| Crystal | Space group | Case | Method | Remark | Result |
|---|---|---|---|---|---|
| Ag(111)-supported Sn5 cluster | - | lowest form found, unreacted with the surface | PBEsol | the same calculation in r2SCAN+rVV10 missed its lab check; the program warned about an electronic state | E_b/n relative to isolated gas-phase atoms (positive = bound) 3.80 eV |
| GaAs(110), with one OH on each top Ga and one H on each top As | - | band of the O-H stretch of OH bonded to Ga (5 modes per cell) at the reacting site before the step O-H* + MoO2Cl2 → O-MoO2Cl* + HCl, 1.4 nm² cell | rev-vdW-DF2 | - | average length of the stretching bonds 0.974 Å |
| bond scission in SiBr2* yielding SiBr* + Br* on Si-terminated HfSi(210) (axes chosen so that b < c < a) | - | - | r²SCAN+rVV10//rev-vdW-DF2 | not checked against measurements | reaction energy with each species adsorbed separately -0.25 eV |
| single Nb-for-Ru substitution 4.2 Å under the mixed Al–Ru termination of RuAl(110) | - | - | rev-vdW-DF2 | - | z(Nb) − z(top atoms of clean surface) -4.04 Å; Nb displacement from the ideal lattice site 0.18 Å; minimum Nb–Ru interatomic distance 2.67 Å; minimum Nb–Al interatomic distance 2.73 Å; net charge on niobium (Bader partitioning) 0.62 e; maximum displacement of the host atoms 0.30 Å |
| 4H-silicon carbide | P63mc, hexagonal | B_Si-F_i pair, 4H polytype, charge -1, spin 1/2, on the quasi-cubic site of Si, about C1 symmetry, nucleus: Si with 4 C at 1.83 to 1.89 Å, 4.29 Å from the atom with the most spin | r²SCAN on HSE06 geometries | this charge is never the stable one | Voronoi atomic spin population ρ 0.016 electrons |
| HfO2 | Pca21 | Y on Hf's site next to Zr on Hf's site, charge +1, spin 1, about C1 symmetry, nucleus: Hf with 7 O at 2.02 to 2.18 Å, 2.18 Å from the atom with the most spin | HSE06 | the electron may be partly the host's own; the isotropic part lacks core polarization | ¹⁷⁷Hf isotropic hyperfine parameter a_iso -14.6 MHz; axial part (A∥ − A_iso)/2 of the ¹⁷⁷Hf hyperfine tensor -0.37 MHz |
| alpha-arsenic telluride | C2/m, monoclinic | Li_As defect, on the 4i site with 3 Te neighbours at a mean 2.67 Å, with the pure elements as reservoirs | r²SCAN+rVV10 with HSE06 band edges | not checked against measurements | formation energy for E_F in the middle of the band gap -1.21 eV; stable charge state q at midgap E_F -2 e |
| the reaction Al(C2H5)2(MeCp)* → Al(C2H5)2* + (MeCp)* on Al-terminated D023-ZrAl3(110) | - | - | r²SCAN+rVV10//rev-vdW-DF2 | the same calculation in rev-vdW-DF2 missed its lab check; a reactant or product has no intact minimum | activation energy from the adsorbed reactant 0.29 eV; E_TS − E(gas-phase reactant) -0.93 eV |
| fivefold-coordinated site on ScF3(100) | - | ligand transfer F* + SiHCl(CH3)2 → Cl* + SiHF(CH3)2, which hands Cl to a top Sc atom (originally bonded to 5 F), 1.62 nm² cell | rev-vdW-DF2//r²SCAN+rVV10 | not checked against measurements | adsorption energy before reaction (negative if bound) -0.84 eV; reaction energy from the separated reactants to the separated products -0.23 eV; energy change from the separated reactants to the products as adsorbed, desorption not included -0.81 eV; product desorption energy 0.58 eV |
| gaseous P4 | - | name: tetraphosphorus | G0W0@ωB97X-D3(BJ)//ωB97X-D3(BJ) | not checked against measurements | ionization energy of occupied level 5, counted from the highest, degenerate levels grouped 24.8 eV |
| a single Fe adatom on Ru(0001), with a full layer of H in fcc hollows | - | - | r²SCAN+rVV10 | - | closest H separation at the diffusion saddle point (lowest-barrier hop) 1.77 Å; perpendicular height at the transition state for the most favourable hop, referenced to the clean surface's highest atom 0.92 Å; Bader charge at the saddle point for the most favorable hop 0.64 e; abs(μ_spin) on the adatom (Hirshfeld, easiest-hop saddle) 3.42 μB |
| amorphous mixed oxide of indium, gallium and zinc in the atomic proportions 4:1:1 | - | In atom (bonded to 5 O at 2.07 to 2.25 Å), defect-free, quenched sample 6 | HSE06 on r²SCAN geometries | such values missed their lab check, which had only other elements; a learned potential made the glass | C_Q(¹¹⁵In) 346 MHz |